Calculated properties

Q: What does r2SCAN give for La2Cu(SeO3)4 (space group P21/c)?
A: The one-dimensional rms displacement of La atoms at 0 K is 0.035 Å, the one-dimensional rms displacement of Cu atoms at 0 K is 0.047 Å, the one-dimensional rms displacement of Se atoms at 0 K is 0.042 Å and the one-dimensional rms displacement of O atoms at 0 K is 0.067 Å.

Task: estimate the r2SCAN result for ZnBe3Te4 (space group P-43m).
Answer: one-dimensional rms displacement of Zn atoms at 0 K 0.046 Å, one-dimensional rms displacement of Be atoms at 0 K 0.071 Å and one-dimensional rms displacement of Te atoms at 0 K 0.037 Å